Computed values

Calculations on an In atom (bonded to 6 O; 3.66 Å from the defect) at an O vacancy holding one H (charge -1; as H on metal; the missing O was bonded to 4 In; nearest metals In at 1.6 Å, In at 2.0 Å, In at 2.3 Å, In at 2.7 Å and In at 3.8 Å) in amorphous 4:1:1 indium-gallium-zinc oxide with HSE06 on r2SCAN geometries (remark: such values missed their lab check, which had only other elements; a learned potential made the glass; it may ionize in a larger cell; metals trap two of the electrons, and in HSE06 such forms are almost never as stable as charge +1) yield a ¹¹⁵In quadrupole coupling C_Q (eQV_zz/h) of 155 MHz.
With HSE06 on r2SCAN geometries, we obtain for an In atom (bonded to 5 O at 2.08 to 2.15 Å) in indium zinc oxide (amorphous, 2 In per 1 Zn) (defect-free, melt-quenched sample 7) (remark: such values missed their lab check, which had only other elements; a learned potential made the glass) a ¹¹⁵In quadrupole coupling C_Q (eQV_zz/h) of 217 MHz.
With HSE06 on r2SCAN geometries, we obtain for an In atom (bonded to 6 O at 2.07 to 2.52 Å) in amorphous In2O3 (defect-free, melt-quenched sample 6) (remark: such values missed their lab check, which had only other elements; a learned potential made the glass) a ¹¹⁵In quadrupole coupling C_Q (eQV_zz/h) of 167 MHz.
Calculations on an In atom (bonded to 4 O at 2.00 to 2.13 Å) in indium zinc oxide (amorphous, 5 In per 1 Zn) (defect-free, melt-quenched sample 4) with HSE06 on r2SCAN geometries (remark: such values missed their lab check, which had only other elements; a learned potential made the glass; the sign means little, as η is near 1) yield a ¹¹⁵In quadrupole coupling C_Q (eQV_zz/h) of -216 MHz.
With LAK on r2SCAN geometries, we obtain for an In atom (bonded to 5 O; to 6 O without the defect; 3.58 Å from the defect) at an O vacancy (charge 0; the missing O was bonded to 2 In and 1 Ga; nearest metals In at 1.7 Å, In at 1.9 Å, Ga at 2.0 Å, In at 3.6 Å and In at 3.8 Å) in indium gallium oxide (amorphous, 2 In per 1 Ga) (remark: such values missed their lab check, which had only other elements; a learned potential made the glass) a ¹¹⁵In quadrupole coupling C_Q (eQV_zz/h) of 360 MHz.